{"formula": "AgLiGe", "sg": "No. 194", "xc": "GGA-PBEsol", "total magnetic moment per atom [μ_B/atom]": 0.00}
{"formula": "Mg₂SrNa₂Ge₂", "sg": "No. 166", "xc": "HSE06+D3", "total magnetic moment per atom [μ_B/atom]": 0.00}